Computed values

We ran r²SCAN on a Zn atom (bonded to 4 O; 3.60 Å from the defect) at an O vacancy (charge +2; the missing O was bonded to 1 Ga and 3 Zn; nearest metals Zn at 2.2 Å, Ga at 2.2 Å, Zn at 2.2 Å, Zn at 2.6 Å and Ga at 3.2 Å) in a-In–Ga–Zn–O with cation ratio In:Ga:Zn = 2:1:3 (remark: not checked against measurements; a learned potential made the glass; includes a lasting rearrangement of the glass; without the cell's charged background, about 0.2 eV higher per unit of positive charge; with the core hole its sign may differ) and found that its Zn 1s XPS binding energy shift (initial-state approximation) referenced to the mean of all Zn sites in the defect-free film is -0.10 eV and its initial-state zinc 1s core-electron binding energy minus that of the same atom without the defect is 0.03 eV.